Computed values

CuP4S3Br (Cmce, orthorhombic); r2SCAN+rVV10; quadrupole coupling size (Br) 138 MHz; highest NQR line (Br) 75.8 MHz
ScTiCu4GaAl (P4/mmm, tetragonal); r²SCAN; quadrupole coupling size (Al) 0.258 MHz; highest NQR line (Al) 0.077 MHz
VO(SO4)·3H2O (P2_1/c, monoclinic); r2SCAN+U+rVV10; quadrupole coupling size (S) 2.52 MHz; highest NQR line (S) 1.35 MHz
AmICl (Pnma, orthorhombic); r2SCAN+rVV10; quadrupole coupling size (Cl) 3.74 MHz; highest NQR line (Cl) 1.90 MHz
CuVO4 (Imma); r2SCAN+rVV10; quadrupole coupling size (V) 7.17 MHz; highest NQR line (V) 1.53 MHz
La4RuIn (F-43m, cubic); r²SCAN; quadrupole coupling size (In) 131 MHz; highest NQR line (In) 21.8 MHz
Li2MgW2O8 (P-1, triclinic); r²SCAN; quadrupole coupling size (Mg) 4.32 MHz; highest NQR line (Mg) 1.17 MHz; field gradient Vzz (W) 25.3 ×10²¹ V/m²; field gradient's asymmetry (W) 0.49
Ru2AlP (P4/mmm, tetragonal); r²SCAN; quadrupole coupling size (Al) 2.34 MHz; highest NQR line (Al) 0.702 MHz; field gradient Vzz (P) 0.19 ×10²¹ V/m²; field gradient's asymmetry (P) 0.00
CaMo2B6 (Immm); r²SCAN; quadrupole coupling size (Mo) 3.73 MHz; highest NQR line (Mo) 1.11 MHz
ZrMnSi (P-62m, hexagonal); r²SCAN; quadrupole coupling size (Mn) 10.8 MHz; highest NQR line (Mn) 3.23 MHz
MgHfTi (Cmcm); r²SCAN; quadrupole coupling size (Hf) 779 MHz; highest NQR line (Hf) 162 MHz; field gradient Vzz (Ti) -1.02 ×10²¹ V/m²; field gradient's asymmetry (Ti) 0.92; quadrupole coupling size (Ti) 6.06 MHz; highest NQR line (Ti) 1.18 MHz
NaLiMgCl4 (Imma, orthorhombic); r²SCAN; quadrupole coupling size (Li) 0.030 MHz; highest NQR line (Li) 0.015 MHz; field gradient Vzz (Mg) -0.91 ×10²¹ V/m²; field gradient's asymmetry (Mg) 0.26; quadrupole coupling size (Mg) 4.38 MHz; highest NQR line (Mg) 1.30 MHz
LaRuIn (Pnma, orthorhombic); r²SCAN; quadrupole coupling size (Ru) 97.2 MHz; highest NQR line (Ru) 29.2 MHz; field gradient Vzz (In) -10.0 ×10²¹ V/m²; field gradient's asymmetry (In) 0.23; quadrupole coupling size (In) 187 MHz; highest NQR line (In) 31.0 MHz
Rb2LiTaTe4 (Fddd, orthorhombic); r2SCAN+rVV10; quadrupole coupling size (Li) 0.058 MHz; highest NQR line (Li) 0.030 MHz; field gradient Vzz (Ta) -4.34 ×10²¹ V/m²; field gradient's asymmetry (Ta) 0.88; quadrupole coupling size (Ta) 333 MHz; highest NQR line (Ta) 65.4 MHz
Na2CaGeCl6 (R3); r2SCAN+rVV10; quadrupole coupling size (Ge) 0.425 MHz; highest NQR line (Ge) 0.071 MHz
MgPtAuIn (P4mm); r²SCAN; quadrupole coupling size (In) 60.4 MHz; highest NQR line (In) 10.1 MHz
Sr4BiO6 (R-3c, rhombohedral); r²SCAN; quadrupole coupling size (O) 3.44 MHz; highest NQR line (O) 1.02 MHz
Rb2MgBr4 (I4/mmm, tetragonal); r2SCAN+rVV10; quadrupole coupling size (Mg) 1.95 MHz; highest NQR line (Mg) 0.585 MHz
Mg2NiIr5B2 (P4/mbm, tetragonal); r²SCAN; quadrupole coupling size (Ni) 14.1 MHz; highest NQR line (Ni) 7.13 MHz; field gradient Vzz (B) 0.40 ×10²¹ V/m²; field gradient's asymmetry (B) 0.04; quadrupole coupling size (B) 0.389 MHz; highest NQR line (B) 0.195 MHz
ZrTi2Te4 (C2/m, monoclinic); r2SCAN+rVV10; quadrupole coupling size (Ti) 16.5 MHz; highest NQR line (Ti) 3.44 MHz
C14H16AlNS2 (P-1); r2SCAN+rVV10; quadrupole coupling size (Al) 23.7 MHz; highest NQR line (Al) 7.07 MHz
CaGeS2 (Pmc2_1, orthorhombic); r²SCAN; quadrupole coupling size (Ge) 62.2 MHz; highest NQR line (Ge) 10.4 MHz
CuInSb2S5 (Cmc2_1, orthorhombic); r²SCAN; quadrupole coupling size (In) 219 MHz; highest NQR line (In) 35.9 MHz
C11H11NO5Zn (P2_1, monoclinic); r2SCAN+rVV10; quadrupole coupling size (Zn) 20.7 MHz; highest NQR line (Zn) 5.85 MHz